Simulation summary

compound; space group; system; theory; result
ZnMgO2; Pmc21; Ag interstitial defect, ordered phase of the alloy; r2SCAN meta-GGA; "Bader charge of the Ag atom in charge state +2 0.77 e; Bader charge of the Ag atom in charge state +1 0.45 e"
Zn4SeS3; P-43m; Zn-site Ag, ordered phase of the alloy; r2SCAN meta-GGA; Bader charge of the Ag atom in charge state -1 0.36 e